Calculated properties

Task: estimate the DFT-PBEsol result for Mn2Pd3Ni in C2/m (-2.4% uniaxial strain along [010], other dimensions held).
Answer: average DOS within approximately ±0.2 eV of the Fermi level 0.743 states/eV per atom, spin polarization near the Fermi level -5.76 %, largest atomic spin magnetic moment 3.667 Bohr magnetons, E_strain 5.915 meV atom⁻¹ and uniaxial tensile stress (negative in compression) -5.675 GPa

Task: estimate the r2SCAN-L result for SnHfS3Te in P3m1 (lattice fixed to that of SnPtS3Te).
Answer: average DOS within approximately ±0.2 eV of the Fermi level 0.249 states/eV per atom

Q: What does DFT (LDA) give for SrPd2CdAl in I-4m2?
A: The average DOS within approximately ±0.2 eV of the Fermi level is 0.424 states/eV per atom.

Task: estimate the rev-vdW-DF2 result for CaYAu2Sn2 in P-3m1 (lattice fixed to that of CaYCu2Sn2).
Answer: average DOS within approximately ±0.2 eV of the Fermi level 0.484 states/eV per atom

Q: What does OFR2 give for L12-ordered AgCu3?
A: The average DOS within approximately ±0.2 eV of the Fermi level is 0.307 states/eV per atom.

Task: estimate the DFT-r2SCAN result for FeB-type TiSi in Pnma (sheared by +3% between the [010] and [001] axes).
Answer: average DOS within approximately ±0.2 eV of the Fermi level 0.280 states/eV per atom, E_strain 4.155 meV atom⁻¹ and shear stress τ 2.990 GPa

Q: What does DFT (LDA) give for Cs2AlF6 in P-3m1 (external pressure of 15 GPa)?
A: The average DOS within approximately ±0.2 eV of the Fermi level is 0.872 states/eV per atom.

Task: estimate the DFT-PBEsol result for Ti6O in P-31m (uniaxial [0001] strain of -1%).
Answer: average DOS within approximately ±0.2 eV of the Fermi level 0.737 states/eV per atom, E_strain 0.972 meV atom⁻¹ and uniaxial tensile stress (negative in compression) -2.240 GPa

Q: What does DFT-PBEsol give for YPd2Al3 in P6/mmm (on the lattice of UPd2Al3)?
A: The average DOS within approximately ±0.2 eV of the Fermi level is 0.418 states/eV per atom, the Voigt–Reuss–Hill shear modulus is 72.01 GPa, the Hill-averaged Young's modulus is 181.8 GPa, the elastic stiffness constant C11 is 209.0 GPa, the elastic stiffness constant C12 is 73.80 GPa and the elastic stiffness constant C13 is 82.10 GPa.

Task: estimate the HSE12s+SOC result for IrNiCu2 in C2/m ((100) biaxial strain, ε = -2%).
Answer: average DOS within approximately ±0.2 eV of the Fermi level 0.319 states/eV per atom and average Fermi velocity 5.790 10⁵ m/s

Task: estimate the DFT (LDA) result for Zr2PtNi in Amm2.
Answer: average DOS within approximately ±0.2 eV of the Fermi level 0.612 states/eV per atom and average Fermi velocity 3.494 10⁵ m/s

Task: estimate the HSE12s result for Fe7Co in Fm-3m.
Answer: average DOS within approximately ±0.2 eV of the Fermi level 0.464 states/eV per atom, spin polarization near the Fermi level -52.39 % and largest atomic spin magnetic moment 3.335 Bohr magnetons

Task: estimate the DFT-r2SCAN result for Fe4MnGa5 in P4/mmm.
Answer: average DOS within approximately ±0.2 eV of the Fermi level 0.854 states/eV per atom, spin polarization near the Fermi level -63.22 % and largest atomic spin magnetic moment 3.145 Bohr magnetons

Task: estimate the r2SCAN+rVV10 result for K2MgCoH6 in P-3m1.
Answer: average DOS within approximately ±0.2 eV of the Fermi level 0.296 states/eV per atom

Q: What does DFT-PBEsol give for NdCuO3 in Pm-3m?
A: The average DOS within approximately ±0.2 eV of the Fermi level is 1.752 states/eV per atom, the spin polarization near the Fermi level is 87.82 % and the largest atomic spin magnetic moment is 2.837 Bohr magnetons.

Task: estimate the DFT-r2SCAN result for Sc5P4Sb in R-3m.
Answer: average DOS within approximately ±0.2 eV of the Fermi level 0.168 states/eV per atom